Simulation summary

* Y3Cu2Al9 (space group Immm): DFT (r2SCAN) mass density 4.13 g cm⁻³, energy relative to the most stable decomposition products 26 meV/atom, cohesive energy (E_coh) 4.20 eV per atom, electronic density of states at the Fermi level N(EF) 0.26 per eV per atom
* P20S3 (space group Pc): r2SCAN+rVV10 mass density 2.46 g cm⁻³, energy relative to the most stable decomposition products 36 meV/atom, cohesive energy (E_coh) 3.50 eV per atom